First-principles data

According to r2SCAN+U+rVV10, MnHCO$_3$ (No. 14) has a conduction-band effective mass along a of 3.6 m0, an effective electron mass along c* of 9.8 m0 and an electron mass parallel to the b-axis of 14 m0. At the r2SCAN+U level, VBa$_2$O$_4$ (No. 62) shows a conduction-band effective mass along a of 1.7 m0, an electron effective mass along the c axis of 12 m0 and an electron mass parallel to the b-axis of 14 m0. At the r2SCAN+U level, Ba2CrO4 (Pnma) shows a conduction-band effective mass along a of 1.2 m0, an electron effective mass along the c axis of 1.4 m0 and an electron mass parallel to the b-axis of 1.6 m0. According to r²SCAN, OsSbTe (No. 14) has an electron mass in a direction 3° away from the perpendicular to the b–c plane of 0.95 m0, an effective electron mass at 3° to the c direction of 1.7 m0 and an electron mass parallel to the b-axis of 2.1 m0. According to r²SCAN, TaNaSeS (No. 186) has an electron effective mass in the ab plane of 0.71 m0 and an electron effective mass along the c axis of 0.37 m0. At the r2SCAN+U+rVV10 level, Mn$_3$Rb$_2$Br$_8$ (No. 166) shows an electron effective mass in the ab plane of 0.35 m0 and an electron effective mass along the c axis of 0.37 m0. According to r2SCAN+rVV10, C30H40S8 (P-1) has a m$_e$* at 3° from a of 2.4 m0. At the r2SCAN+rVV10 level, ScAuSrTe$_3$ (No. 62) shows an electron mass parallel to the b-axis of 0.41 m0, a conduction-band effective mass along a of 1.8 m0 and an electron effective mass along the c axis of 4.7 m0. At the r2SCAN+rVV10 level, TaTl$_5$S$_4$Cl$_2$ (No. 38) shows an electron mass parallel to the b-axis of 0.69 m0, a conduction-band effective mass along a of 1.0 m0 and an electron effective mass along the c axis of 1.1 m0. According to r²SCAN, K2Li2PdO4 (C2/m) has an electron effective mass along the c axis of 1.9 m0 and an electron mass parallel to the b-axis of 4.8 m0. According to r2SCAN+U, FeYBaO$_4$ (No. 62) has an electron mass parallel to the b-axis of 4.3 m0, a conduction-band effective mass along a of 10 m0 and an electron effective mass along the c axis of 22 m0. According to r²SCAN, PdYbF$_6$ (No. 148) has an electron effective mass in the ab plane of 11 m0 and an electron effective mass along the c axis of 8.6 m0. According to r²SCAN, LaGdCu2O2Se2 (P4mm) has an electron effective mass in the ab plane of 0.32 m0 and an electron effective mass along the c axis of 0.54 m0. At the r2SCAN+rVV10 level, GaCd$_2$AgSe$_4$ (No. 8) shows an electron mass parallel to the b-axis of 0.050 m0, an effective electron mass at 9° to the c direction of 0.12 m0 and an electron mass in a direction 9° away from the perpendicular to the b–c plane of 0.14 m0. At the r2SCAN+rVV10 level, Cs2TiI4F2 (C2/m) shows an electron mass parallel to the b-axis of 1.2 m0 and a m$_e$* at 7° from a of 17 m0. At the r2SCAN+rVV10 level, Rb3Tl3PuBr8 (R-3m) shows an electron effective mass in the ab plane of 0.51 m0 and an electron effective mass along the c axis of 1.1 m0. At the r²SCAN level, NpCrTl$_2$O$_8$ (No. 65) shows an electron effective mass along the c axis of 13 m0, an electron mass parallel to the b-axis of 46 m0 and a conduction-band effective mass along a of 48 m0. At the r²SCAN level, Ni$_4$ZrHf$_2$Sb$_4$ (No. 121) shows an electron effective mass in the ab plane of 1.4 m0 and an electron effective mass along the c axis of 0.48 m0. At the r2SCAN+U level, NiSr$_2$PoO$_6$ (No. 12) shows an electron mass parallel to the b-axis of 0.43 m0, an electron mass in a direction 2° away from the perpendicular to the b–c plane of 0.54 m0 and an effective electron mass at 2° to the c direction of 0.58 m0. According to r²SCAN, wurtzite-derived Mg2SbN3 (Cmc21) has an electron effective mass along the c axis of 0.21 m0, an electron mass parallel to the b-axis of 0.25 m0 and a conduction-band effective mass along a of 0.28 m0. According to r²SCAN, Ga$_4$CaO$_7$ (No. 15) has an electron effective mass at 24° from c* of 0.37 m0, an electron mass parallel to the b-axis of 0.38 m0 and a m$_e$* at 24° from a of 0.39 m0. According to r2SCAN+U, WSr$_2$K$_3$O$_6$ (No. 2) has an electron mass 4° off the [01$\bar{1}$] direction of 0.81 m0, an electron mass in a direction 4° away from the perpendicular to the b–c plane of 1.6 m0 and a conduction-band effective mass along the [011] axis of 2.2 m0. At the r2SCAN+rVV10 level, Na$_2$NiN$_6$H$_{14}$ (No. 87) shows an electron effective mass in the ab plane of 0.53 m0 and an electron effective mass along the c axis of 0.58 m0. According to r2SCAN+U, CoLi$_3$NaTeO$_6$ (No. 5) has an electron mass in a direction 4° away from the perpendicular to the b–c plane of 0.59 m0, an electron mass parallel to the b-axis of 0.68 m0 and an effective electron mass at 4° to the c direction of 0.93 m0.